Relaxed structures from a DFT study of Cu on Zr's site in HfZrO4 (P-1)

They can include metastable forms and reference structures, such as a clean host or a free molecule. Learned potentials proposed many of the starting structures, and made any amorphous part.

A periodic cell (CuHf12O48Zr11, net moment 3 μB), relaxed in HSE06:
72
Lattice="-6.0065 5.1987 -5.2178 -6.0416 -5.2094 -5.2139 -3.3502 0.0228 10.493" pbc="T T T"
O -8.54 -0.893 -7.047
Cu -10.241 0.022 -7.023
Hf -7.382 -2.386 -6.297
Hf -7.278 2.837 -6.312
O -9.134 1.561 -6.053
O -10.941 -1.195 -5.346
O -6.275 -3.933 -5.072
O -6.264 1.269 -5.101
O -11.493 1.443 -4.888
O -8.113 3.455 -4.461
O -8.108 -1.734 -4.411
Hf -9.846 -2.781 -4.125
Hf -9.871 2.397 -4.04
Zr -12.026 -0.172 -3.699
Zr -6.928 -0.23 -3.678
O -8.639 0.884 -3.427
O -5.352 -1.372 -2.703
O -10.476 -1.327 -2.71
O -5.289 3.856 -2.734
O -5.799 1.358 -2.482
O -5.783 -3.926 -2.432
O -10.904 1.352 -2.387
O -2.564 -0.967 -1.816
O -12.789 -0.868 -1.777
O -7.646 -0.885 -1.797
O -7.665 4.302 -1.832
Zr -14.48 0.249 -1.465
Zr -9.333 0.222 -1.467
Zr -4.248 0.224 -1.5
Hf -6.425 2.872 -1.057
Hf -6.435 -2.436 -1.038
O -8.189 -3.486 -0.758
O -8.158 1.734 -0.76
O -3.047 1.712 -0.795
O -10.038 -1.26 -0.086
O -4.88 -1.252 -0.093
O -5.368 1.296 0.139
O -10.477 1.285 0.194
O -12.344 -1.718 0.842
O -7.263 -1.655 0.812
O -7.203 3.528 0.813
Hf -8.94 -2.805 1.126
Hf -8.901 2.405 1.121
Zr -6.044 -0.201 1.545
Zr -0.916 -0.215 1.53
Zr -11.141 -0.218 1.573
O -2.613 0.904 1.823
O -7.768 -4.29 1.873
O -12.877 0.87 1.853
O -7.73 0.915 1.868
O -9.587 -1.33 2.547
O -4.472 -1.328 2.534
O -9.566 3.875 2.55
O -10.084 -3.852 2.795
O -10.041 1.366 2.792
O -4.918 1.367 2.758
O -6.769 -0.874 3.454
Zr -3.349 0.247 3.724
Zr -8.475 0.227 3.759
Hf -5.583 -2.373 4.202
Hf -5.569 2.848 4.155
O -7.296 -3.469 4.503
O -7.287 1.737 4.472
O -4.013 -1.246 5.149
O -9.144 -1.25 5.172
O -9.125 3.952 5.151
O -4.47 1.285 5.378
O -6.329 -1.72 6.086
Hf -8.069 -2.807 6.396
Hf -8.009 2.39 6.359
Zr -5.133 -0.209 6.788
O -6.844 0.883 7.089

A periodic cell (CuHf12O48Zr11, charge -1), relaxed in HSE06 with forces of up to 0.14 eV/Å left:
72
Lattice="-6.0065 5.1987 -5.2178 -6.0416 -5.2094 -5.2139 -3.3502 0.0228 10.493" pbc="T T T"
O -8.532 -0.862 -6.958
Hf -7.37 -2.389 -6.292
Cu -10.045 0.068 -6.255
O -8.998 1.7 -6.02
O -10.935 -1.344 -5.279
O -6.259 -3.952 -5.141
O -11.338 1.261 -5.067
O -6.261 1.277 -5.088
O -8.102 -1.768 -4.38
O -8.08 3.474 -4.424
Hf -9.836 -2.84 -4.101
Hf -9.822 2.426 -4.06
Zr -12.041 -0.224 -3.685
Zr -6.909 -0.246 -3.675
O -8.634 0.865 -3.451
O -5.434 3.745 -2.757
O -10.468 -1.34 -2.69
O -5.307 -1.344 -2.695
O -5.991 -3.785 -2.583
O -5.809 1.279 -2.459
O -10.919 1.353 -2.442
O -2.531 -0.957 -1.812
O -12.771 -0.856 -1.768
O -7.645 -0.891 -1.785
O -7.662 4.327 -1.76
Zr -9.364 0.202 -1.475
Zr -4.239 0.199 -1.492
Zr -14.478 0.266 -1.485
Hf -6.44 -2.453 -1.097
Hf -6.438 2.834 -1.091
O -8.21 -3.462 -0.766
O -8.178 1.726 -0.791
O -3.039 1.701 -0.786
O -10.039 -1.26 -0.077
O -4.869 -1.313 -0.094
O -5.363 1.232 0.138
O -10.487 1.283 0.167
O -7.207 -1.731 0.834
O -7.203 3.485 0.828
O -12.356 -1.717 0.868
Hf -8.954 -2.781 1.126
Hf -8.915 2.389 1.111
Zr -6.046 -0.224 1.546
Zr -11.263 -0.163 1.637
Zr -0.844 -0.192 1.583
O -7.746 -4.298 1.833
O -2.651 0.834 1.824
O -7.743 0.878 1.833
O -12.844 0.976 1.842
O -4.466 -1.337 2.537
O -9.544 3.894 2.533
O -9.59 -1.321 2.557
O -10.07 -3.835 2.765
O -10.017 1.397 2.791
O -4.938 1.366 2.765
O -6.763 -0.86 3.452
Zr -8.481 0.223 3.75
Zr -3.343 0.242 3.73
Hf -5.584 -2.373 4.197
Hf -5.572 2.837 4.18
Hf -10.572 2.899 4.196
O -7.305 -3.439 4.455
O -7.298 1.746 4.462
O -4.007 -1.252 5.147
O -9.073 3.972 5.146
O -9.155 -1.236 5.174
O -4.482 1.286 5.377
O -6.338 -1.674 6.054
Hf -8.069 -2.832 6.404
Hf -8.03 2.396 6.391
Zr -5.14 -0.209 6.779
O -6.834 0.901 7.111

A periodic cell (CuHf12O48Zr11, charge -3), relaxed in HSE06 with forces of up to 0.10 eV/Å left:
72
Lattice="-6.0065 5.1987 -5.2178 -6.0416 -5.2094 -5.2139 -3.3502 0.0228 10.493" pbc="T T T"
O -8.408 -0.931 -7.055
Cu -10.051 0.09 -6.475
Hf -7.347 -2.392 -6.306
Hf -7.397 2.807 -6.279
O -9.091 1.845 -6.002
O -10.98 -1.34 -5.207
O -6.252 -3.974 -5.148
O -6.261 1.253 -5.087
O -11.517 1.379 -4.941
O -8.087 -1.763 -4.379
O -8.073 3.489 -4.373
Hf -9.794 2.353 -4.16
Hf -9.846 -2.797 -4.114
Zr -12.03 -0.201 -3.689
Zr -6.907 -0.25 -3.66
O -8.617 0.857 -3.378
O -5.442 3.742 -2.767
O -10.453 -1.338 -2.658
O -5.287 -1.338 -2.701
O -5.995 -3.767 -2.605
O -5.814 1.293 -2.454
O -10.917 1.321 -2.417
O -12.781 -0.855 -1.763
O -7.627 -0.892 -1.769
O -2.491 -0.823 -1.801
O -7.651 4.357 -1.749
Zr -14.51 0.229 -1.486
Zr -9.343 0.218 -1.461
Zr -4.239 0.221 -1.496
Hf -6.411 -2.465 -1.081
Hf -6.423 2.868 -1.064
O -8.222 -3.445 -0.79
O -8.155 1.739 -0.773
O -3.058 1.746 -0.795
O -10.054 -1.253 -0.058
O -4.894 -1.249 -0.095
O -5.369 1.256 0.139
O -10.469 1.298 0.155
O -12.365 -1.752 0.843
O -7.236 -1.69 0.828
O -7.247 3.516 0.835
Hf -8.936 -2.791 1.12
Hf -8.925 2.4 1.122
Zr -6.029 -0.226 1.536
Zr -11.248 -0.199 1.623
Zr -0.839 -0.195 1.569
O -12.865 0.897 1.671
O -7.789 -4.331 1.826
O -2.658 0.839 1.804
O -7.738 0.898 1.838
O -4.47 -1.357 2.511
O -9.467 -1.343 2.543
O -9.579 3.883 2.514
O -10.087 -3.834 2.752
O -10.043 1.37 2.785
O -4.941 1.374 2.75
O -6.737 -0.832 3.465
Zr -8.491 0.221 3.739
Zr -3.346 0.24 3.706
Hf -5.581 -2.384 4.169
Hf -5.573 2.839 4.175
O -7.341 -3.404 4.387
O -7.302 1.748 4.435
O -4.015 -1.245 5.123
O -9.107 3.947 5.135
O -9.139 -1.247 5.179
O -4.485 1.288 5.36
O -6.323 -1.706 6.065
Hf -8.062 -2.842 6.386
Hf -8.062 2.403 6.361
Zr -5.148 -0.2 6.771
O -6.861 0.896 7.07

A periodic cell (CuHf12O48Zr11, charge +1, net moment 2 μB), relaxed in DD-RSH-CAM with forces of up to 0.17 eV/Å left:
72
Lattice="-6.0065 5.1987 -5.2178 -6.0416 -5.2094 -5.2139 -3.3502 0.0228 10.493" pbc="T T T"
O -9.26 -0.1 -7.66
Hf -7.387 2.801 -6.288
Hf -7.259 -2.598 -6.228
Cu -10.364 0.37 -6.147
O -9.108 1.815 -5.977
O -10.982 -1.264 -5.286
O -6.277 -3.946 -5.116
O -6.228 1.25 -5.103
O -11.449 1.355 -4.93
O -8.162 -1.586 -4.63
O -8.094 3.533 -4.425
Hf -9.827 -2.776 -4.14
Hf -4.767 -2.737 -4.093
Hf -9.789 2.443 -4.09
Zr -6.919 -0.204 -3.692
Zr -12.035 -0.24 -3.643
O -8.588 0.931 -3.37
O -5.445 3.733 -2.782
O -10.462 -1.358 -2.699
O -5.327 -1.295 -2.704
O -5.808 -3.789 -2.567
O -5.792 1.292 -2.47
O -10.892 1.344 -2.404
O -7.686 -0.985 -1.896
O -12.77 -0.946 -1.777
O -2.498 -0.845 -1.799
O -7.688 4.296 -1.812
Zr -14.453 0.144 -1.451
Zr -9.298 0.236 -1.53
Zr -4.232 0.217 -1.514
Hf -6.449 -2.418 -1.082
Hf -6.425 2.843 -1.092
O -3.047 1.817 -0.876
O -8.146 -3.557 -0.707
O -8.108 1.68 -0.741
O -9.957 -1.306 -0.104
O -4.941 -1.246 -0.102
O -10.419 1.242 0.135
O -5.308 1.287 0.15
O -7.278 -1.672 0.794
O -7.232 3.522 0.806
O -12.295 -1.704 0.856
Hf -8.877 -2.9 1.116
Hf -8.887 2.409 1.114
Zr -10.928 -0.279 1.388
Zr -6.04 -0.22 1.535
Zr -0.861 -0.231 1.592
O -2.584 0.966 1.838
O -7.687 -4.291 1.941
O -12.713 0.777 1.88
O -7.757 0.88 1.889
O -4.497 -1.314 2.514
O -9.569 3.821 2.534
O -9.79 -1.403 2.648
O -10.005 -3.937 2.778
O -10.079 1.279 2.774
O -4.929 1.338 2.763
O -6.829 -0.959 3.443
Zr -3.354 0.22 3.705
Zr -8.46 0.251 3.767
Hf -5.606 -2.415 4.19
Hf -5.541 2.778 4.164
O -7.259 1.708 4.477
O -7.263 -3.592 4.631
O -4.055 -1.288 5.122
O -9.11 3.936 5.148
O -9.1 -1.311 5.205
O -4.436 1.263 5.38
O -6.304 -1.818 6.148
Hf -8.026 2.395 6.37
Zr -5.138 -0.234 6.799
O -6.834 0.878 7.066

A periodic cell (CuHf12O48Zr11, net moment 1 μB), relaxed in DD-RSH-CAM with forces of up to 0.17 eV/Å left:
72
Lattice="-6.0065 5.1987 -5.2178 -6.0416 -5.2094 -5.2139 -3.3502 0.0228 10.493" pbc="T T T"
O -8.562 -0.884 -7.107
Cu -10.265 0.032 -6.917
Hf -7.426 -2.372 -6.309
O -9.107 1.604 -6.07
O -10.992 -1.329 -5.232
O -6.284 -3.921 -5.082
O -6.256 1.288 -5.081
O -11.458 1.386 -4.917
O -8.116 3.478 -4.468
O -8.133 -1.707 -4.434
Hf -9.855 -2.789 -4.104
Hf -4.795 -2.743 -4.142
Hf -9.875 2.396 -4.046
Zr -12.032 -0.211 -3.684
Zr -6.953 -0.21 -3.67
O -8.637 0.903 -3.405
O -10.48 -1.326 -2.67
O -5.38 -1.333 -2.715
O -5.352 3.824 -2.731
O -5.662 -3.895 -2.483
O -5.796 1.328 -2.458
O -10.898 1.356 -2.387
O -2.576 -0.979 -1.842
O -12.81 -0.898 -1.793
O -7.669 -0.913 -1.813
O -7.671 4.29 -1.831
Zr -9.342 0.213 -1.467
Zr -4.248 0.216 -1.491
Zr -14.485 0.255 -1.464
Hf -6.424 -2.446 -1.049
Hf -6.442 2.847 -1.049
O -3.052 1.702 -0.767
O -8.153 -3.521 -0.737
O -8.159 1.706 -0.738
O -10.028 -1.276 -0.072
O -4.879 -1.292 -0.111
O -5.358 1.245 0.151
O -10.479 1.266 0.201
O -12.354 -1.69 0.827
O -7.244 -1.666 0.785
O -7.271 3.559 0.793
Hf -8.911 -2.826 1.124
Hf -8.912 2.406 1.124
Zr -6.051 -0.211 1.54
Zr -0.905 -0.229 1.539
Zr -11.07 -0.278 1.57
O -12.739 1.036 1.662
O -7.743 -4.278 1.903
O -7.718 0.928 1.886
O -2.579 0.913 1.864
O -9.562 -1.343 2.54
O -4.481 -1.324 2.519
O -9.59 3.881 2.544
O -10.072 -3.847 2.797
O -10.014 1.362 2.808
O -4.907 1.363 2.767
O -6.787 -0.896 3.421
Zr -3.337 0.24 3.723
Zr -8.455 0.246 3.764
Hf -5.592 -2.365 4.195
Hf -5.569 2.842 4.169
Hf -10.622 2.878 4.184
O -7.296 -3.474 4.517
O -7.267 1.715 4.506
O -4.039 -1.263 5.142
O -9.122 3.968 5.146
O -9.178 -1.236 5.156
O -4.443 1.28 5.383
O -6.383 -1.641 6.029
Hf -8.022 2.403 6.388
Zr -5.148 -0.203 6.787
O -6.825 0.928 7.132

A periodic cell (CuHf12O48Zr11, charge -3), relaxed in DD-RSH-CAM with forces of up to 0.14 eV/Å left:
72
Lattice="-6.0065 5.1987 -5.2178 -6.0416 -5.2094 -5.2139 -3.3502 0.0228 10.493" pbc="T T T"
O -8.425 -0.99 -7.102
Cu -10.047 0.07 -6.47
Hf -7.35 -2.403 -6.299
Hf -7.391 2.815 -6.279
O -9.073 1.854 -5.981
O -11.006 -1.364 -5.198
O -6.238 -3.975 -5.138
O -6.248 1.255 -5.077
O -11.498 1.373 -4.936
O -8.108 -1.742 -4.403
O -8.081 3.514 -4.389
Hf -9.789 2.362 -4.157
Hf -9.848 -2.8 -4.114
Zr -12.037 -0.203 -3.69
Zr -6.913 -0.248 -3.662
O -8.607 0.875 -3.363
O -5.471 3.728 -2.779
O -10.466 -1.333 -2.66
O -5.298 -1.334 -2.707
O -5.983 -3.765 -2.604
O -10.908 1.323 -2.41
O -5.803 1.282 -2.446
O -12.797 -0.874 -1.791
O -7.641 -0.912 -1.794
O -2.502 -0.838 -1.826
O -7.662 4.346 -1.76
Zr -14.506 0.23 -1.486
Zr -9.344 0.219 -1.465
Zr -4.239 0.219 -1.495
Hf -6.413 -2.467 -1.078
Hf -6.434 2.857 -1.068
O -8.211 -3.462 -0.769
O -8.148 1.723 -0.759
O -3.042 1.716 -0.764
O -10.063 -1.255 -0.065
O -4.903 -1.254 -0.105
O -5.357 1.247 0.148
O -10.457 1.301 0.159
O -12.389 -1.719 0.808
O -7.24 -1.682 0.812
O -7.267 3.535 0.816
Hf -8.929 -2.786 1.123
Hf -8.923 2.398 1.124
Zr -6.033 -0.227 1.533
Zr -11.25 -0.201 1.617
Zr -0.846 -0.192 1.573
O -12.826 0.939 1.705
O -7.774 -4.31 1.845
O -2.643 0.863 1.836
O -7.726 0.912 1.853
O -9.467 -1.334 2.539
O -4.481 -1.346 2.505
O -9.591 3.885 2.503
O -10.071 -3.836 2.761
O -10.029 1.369 2.798
O -4.93 1.373 2.757
O -6.75 -0.851 3.443
Zr -8.487 0.218 3.736
Zr -3.344 0.242 3.712
Hf -5.583 -2.382 4.167
Hf -5.579 2.84 4.174
O -7.325 -3.428 4.412
O -7.288 1.726 4.453
O -4.03 -1.244 5.117
O -9.111 3.948 5.122
O -9.156 -1.247 5.174
O -4.473 1.296 5.37
O -6.336 -1.676 6.042
Hf -8.053 -2.84 6.389
Hf -8.06 2.404 6.357
Zr -5.152 -0.195 6.77
O -6.844 0.926 7.093
